With r²SCAN+D4, we obtain for Bi5SbSe3Te6 (Cm) a conduction-band effective mass of 0.13 m₀.

Calculations on Y substituting for Tm in TmAl2 (Fd-3m) (1 in 8) with DFT-PBEsol yield a unit cell dimension a of 7.785 Å, an average bond length at the dopant site (16 nearest neighbors) of 3.264 Å and a change in average atomic volume of 0.137 %.

Calculations on a ZnCo<sub>4</sub>Hf<sub>5</sub>(110) slab (P4/mmm) (6.7 Å slab) with HISS yield a total magnetic moment per atom of 0.21 Bohr magnetons per atom.

With HLE17, we obtain for a Ru<sub>2</sub>TaMg(110) slab (Fm-3m) (6.6 Å slab) a WF of 4.81 eV.

With DFT-PBEsol, we obtain for a Fe<sub>3</sub>As(10-10) slab (P6<sub>3</sub>/mmc) (8.7 Å slab) an average distance from each atom to its closest neighbor of 2.430 Å, a slab thickness d between the centres of the outermost atoms of 7.436 Å and a shortest nearest-neighbor distance of 2.373 Å.

Calculations on In<sub>Mg</sub> (20-fold site) in Ni<sub>3</sub>Mg (C2/m) (1 in every 9 substituted) with DFT-r2SCAN yield a unit cell dimension a of 8.187 Å, a cell length b of 4.727 Å, a unit-cell parameter c of 8.288 Å, an average bond length at the dopant site (20 nearest neighbors) of 3.001 Å and a change in average atomic volume of 0.269 %.

Calculations on the (101) surface of Ag4CuZn5 (P4/mmm) (11.5 Å film) with HISS yield a theoretical bandgap energy of 0.00 eV.

With r²SCAN+D3(BJ), we obtain for AlVO<sub>3</sub> (P2<sub>1</sub>/m) (remark: not the ground state) a heat of formation of -2.86 eV atom⁻¹.

Calculations on an Al<sub>2</sub>AgAu<sub>2</sub>Ca(10-10) slab (P-3m1) (7.7 Å slab) with DFT-r2SCAN yield an average distance from each atom to its closest neighbor of 2.626 Å, a slab thickness d between the centres of the outermost atoms of 6.158 Å and a shortest nearest-neighbor distance of 2.479 Å.

Calculations on the (11-20) surface of Ga3BN2P2 (P3m1) (5.0 Å film) with r²SCAN+SOC yield a theoretical bandgap energy of 1.32 eV.

Calculations on the (010) surface of Cd4HgS3Se2 (Imm2) (10.5 Å film) with DFT-r2SCAN yield a valence band maximum below the vacuum level of 6.03 eV.

With DFT-PBEsol, we obtain for LiCa2Y3S6 (C2/m) a theoretical bandgap energy of 0.00 eV.

Calculations on PtMo<sub>2</sub>Nb (Ama2) with DFT-r2SCAN yield a unit cell dimension a of 5.024 Å, a cell length b of 7.161 Å, a unit-cell parameter c of 7.153 Å, a mass density of 12.38 g/cc, an average distance from each atom to its closest neighbor of 2.586 Å and a shortest nearest-neighbor distance of 2.512 Å.

With MS2, we obtain for Be substituting for Ge in orthorhombic MgGeN2 (Pna21) (1 in 8) a total magnetic moment per cell of 2 Bohr magnetons and a maximum local spin moment of 0.335 Bohr magnetons.

Calculations on neutral Va<sub>Ge</sub> (next to 5 Ge, 4 Ti and 1 V) in VTi<sub>2</sub>Ge<sub>6</sub> (C222) (vs. pure elements, 36 atoms/cell) with DFT-HSE06 (remark: doubtful: it includes the strain energy of another functional's geometry) yield a ΔE<sub>f</sub> of 2.03 eV.

Calculations on Ge substituting for Si (site 5 of 5) in SnSi4 (I-4m2) (1 in 40) with evGW0@r²SCAN yield a theoretical widest gap in the density of states around E<sub>F</sub> of 0.594 eV and a theoretical HOMO-LUMO energy gap ΔE<sub>HL</sub> of 0.594 eV.